First-principles data

With rev-vdW-DF2//r²SCAN+rVV10, we obtain for CF2 adsorbed on fluorinated wurtzite ZnO(10-10), with 11.9 F per nm² (coverage 0.75 per nm², reacted: split into CF (on O and Zn) and F (on Zn), 1 C-F bond opened) (remark: not checked against measurements; the surface is metastable, as it has a lower form; other products may be lower) an adsorption energy of the reacted state relative to the gas-phase molecule (negative if exothermic) of -1.95 eV.
Calculations on a pair of neutral As and Kr atoms in vacuum (lowest electronic state found, relative to the separate atoms) with scalar-relativistic LDA (remark: not checked against measurements) yield an interaction potential at an internuclear distance of 3.5 Å of -0.054 eV and an interaction potential at an internuclear distance of 3.75 Å of -0.054 eV.
With r²SCAN+rVV10, we obtain for HfO<sub>2</sub>:Nb,N (antipolar Pbca, Nb = 3.12% of cations, N = 1.56% of anions) (stress-free, one quasi-random Hf31NbO63N cell) (remark: not checked against measurements) a shortest lattice parameter of the pseudocubic cell of 4.987 angstrom, an intermediate edge length of the pseudocubic cell of 5.045 angstrom and a pseudocubic long-axis length of 5.219 angstrom.
Calculations on fluorine-terminated rutile SnO<sub>2</sub>(110) (terminal F: 4.7 nm⁻², bridging F: 4.7 nm⁻²) after O → 2 F substitution at 4.7 sites/nm² (1.29 nm² cell) with r²SCAN+rVV10 (remark: a rebuilt layer, which a real surface needn't reach; from a provisional projection; sensitive to the slab's thickness) yield a mean ICOHP of the intact back bonds to F, O before the modification (lifted surface Sn bonded to 2 F of the added atoms) of -4.30 eV and a mean ICOHP of the intact back bonds to F, O after the modification (lifted surface Sn bonded to 2 F of the added atoms) of -3.90 eV.
Calculations on HfO<sub>2</sub>:Sc (Pca2₁, 6.25% cation-site substitution, 1.56% of O sites vacant for charge balance) ((001) film at -3% biaxial strain, one quasi-random Hf30Sc2O63 cell, uniform polarization reversal with the polar and spacer layers swapping roles) with HSE06 on r²SCAN+rVV10 geometries yield a calculated band gap (at the transition state) of 5.61 eV.
Calculations on the reaction O-[C2H6ClSi]* + MoO2Cl2 → O-MoOCl2(O[C2H6ClSi])* at a full inhibitor layer of dichlorodimethylsilane (bound by SiMe2Cl2 + H* → SiC2H6Cl* + HCl; 2.8 per nm²), less one molecule per cell, on amorphous SiO2 with 4.1 OH per nm² (1.45 nm² cell) with optB88-vdW//r²SCAN+rVV10 (remark: not checked against measurements; an unconfirmed saddle; one patch of a glass that a learned potential made; the slab has a lower form) yield an E<sub>TS</sub> − E(separated reactants) of 1.19 eV and a reaction barrier from the adsorbed state of 1.95 eV.
Calculations on a ruthenium-on-arsenic substitution (RuAs) in As<sub>2</sub>Se<sub>3</sub> (C2/m, No. 12) (on the 4i site with 6 Se neighbours at a mean 2.68 Å, with the pure elements as reservoirs) with r²SCAN+rVV10 with HSE06 band edges (remark: not checked against measurements) yield a formation energy with the Fermi level at midgap of -0.38 eV and a q minimizing the formation energy E<sub>f</sub>(q) at E<sub>F</sub> = E<sub>g</sub>/2 above the VBM of 0.00 e.
Calculations on Zr<sub>4</sub>Al<sub>3</sub> (P6/mmm, No. 191) with RPBE + Boltzmann transport (remark: the same calculation in r2SCAN missed its lab check) yield an a-axis phonon-limited resistivity at 673 K of 83.1 uOhm cm, an electron-phonon resistivity at 673 K along [001] of 41.5 uOhm cm and a direction-averaged phonon-limited resistivity at 673 K of 62.3 uOhm cm.